Task: estimate the PBEsol result for a (100)-oriented CoNiGeSi surface in #4 (film 4.5 angstroms in thickness).
Answer: density of states within about 0.2 eV of the Fermi level 0.721 states/eV per atom

Task: estimate the r2SCAN result for a (010)-oriented Y2Re2AlSb surface in #38 (film 6.3 angstroms in thickness).
Answer: density of states within about 0.2 eV of the Fermi level 0.646 states/eV per atom

Task: estimate the PBE result for low cristobalite (silicon(IV) oxide).
Answer: calculated band gap 5.78 eV
Measurements on SiO2 (amorphous, fused silica) find a band gap of 9.0 eV (298 K).

Q: What does r2SCAN give for a (10-11)-oriented potassium metaantimonate surface in #148 (film 4.5 angstroms in thickness)?
A: The calculated smallest direct gap is 3.239 eV.

Q: What does rev-vdW-DF2 give for iron diiodide in #164?
A: The lattice constant a is 3.959 Å and the lattice constant c is 6.626 Å.
In experiments on it, a = 4.04, c = 6.75 Å (CdI2 type).

Q: What does r²SCAN+D3(BJ) give for the (11-20) surface of ScInAl2N4 in P3m1 (5.0 Å film)?
A: The surface energy is 1.96 J/m².

Q: What does PBE+D3(BJ) give for a sheet of Re3Se4Cl in P-1 (1 layer)?
A: The mean distance to the nearest neighbour is 2.482 Å, the height between the outermost atoms is 7.970 Å, the lattice constant a is 6.571 Å and the lattice constant b is 6.599 Å.

Task: estimate the Buckingham (force field) result for a (001)-oriented titanium(IV) oxide-II surface in #60 (film 4.9 angstroms in thickness).
Answer: surface energy 1.77 J/m²
Measurements on TiO2 (rutile, P42/mnm) find a mean surface energy of 2.2 J/m² (calorimetry).